Simulation summary

[BEEF-vdW on rescaled rev-vdW-DF2 geometries] Rh in place of one Si atom 3.0 Å below the Co/Si-terminated CoSi(100) surface (remark: the same calculation in rev-vdW-DF2 missed its lab check on pure metals): energy change on moving the impurity to this site from an equivalent site 4.4 Å below the surface = -0.08 eV
[r2SCAN+rVV10 on rescaled rev-vdW-DF2 geometries] Si-for-Ti substitution at one site 0.2 Å below the TiN(100) surface (remark: the same calculation in rev-vdW-DF2 missed its lab check on pure metals; reference state: run without spin, though it may be magnetic): energy change on moving the impurity to this site from an equivalent site 4.2 Å below the surface = -0.29 eV
[rev-vdW-DF2] C49-TiSi2(021), Si-terminated, with one top-plane Si replaced by Ni, a < c < b setting, Ni displaced off-site (remark: this method missed its lab check on pure metals; the real surface would probably be partly covered by its own adatoms; reference state: not fully relaxed): energy change on moving the impurity to this site from an equivalent site 5.4 Å below the surface = 0.05 eV
[RPBE on rescaled rev-vdW-DF2 geometries] Ir in place of one Si atom 2.7 Å below the Si-terminated IrSi(011) surface, axes b < a < c (remark: the same calculation in rev-vdW-DF2 missed its lab check on pure metals; a whole plane shifted sideways, so it may depend on the slab's size; reference state: a whole plane shifted sideways, so it may depend on the slab's size): energy change on moving the impurity to this site from an equivalent site 4.5 Å below the surface = 0.37 eV
[PBEsol on r2SCAN geometries] hexagonal Ti (space group P63/mmc), Ag substituting for Ti at the unstable stacking fault for 1/3[-12-10] slip on (10-10) (remark: not checked against measurements): segregation energy at the site closest to the fault plane (negative = bound) = 0.032 eV, minimum segregation energy among sites near the fault, negative if attractive = -0.151 eV
[r2SCAN (VASP)] cubic GaAs (space group F-43m), O substituting for As at the (110) antiphase boundary, laterally displaced from the ideal structure, net charge +1 e (e > 0) (remark: not checked against measurements; the reference site may not be converged; the charge may not stay on the guest): segregation energy at the site closest to the fault plane (negative = bound) = -0.053 eV, minimum segregation energy among sites near the fault, negative if attractive = -0.237 eV
[RPBE on rescaled r2SCAN geometries (VASP)] cubic Ag (space group Fm-3m), Cu substituting for Ag at an intrinsic stacking fault (ISF) on (111) (remark: not checked against measurements): segregation energy at the site closest to the fault plane (negative = bound) = 0.005 eV, minimum segregation energy among sites near the fault, negative if attractive = 0.000 eV
[PBEsol on r2SCAN geometries] cubic Pt (space group Fm-3m), Os_Pt at the (111) CTB (remark: not checked against measurements; the reference site may not be converged): segregation energy at the site closest to the fault plane (negative = bound) = -0.030 eV
[PBEsol on rescaled r2SCAN geometries (VASP)] Au (space group Fm-3m), Be on Au's site at the intrinsic stacking fault on (111) (remark: not checked against measurements; a lower structure may be missing): segregation energy at the site closest to the fault plane (negative = bound) = 0.023 eV, minimum segregation energy among sites near the fault, negative if attractive = -0.013 eV
[PBEsol on rescaled r2SCAN geometries (VASP)] hexagonal SiC (space group P63mc), interstitial He at the (4,1) stacking fault on the (0001) plane, 4H stacking, Zhdanov indices ordered towards the Si face, total charge 0 e (remark: not checked against measurements): fault segregation energy, minimum-energy site near the middle of the fault, negative for attraction = -0.009 eV